First-principles data

Pt2CuIn in P4/mmm was studied in DFT (PBEsol), where its calculated Eg equals 0.0 eV.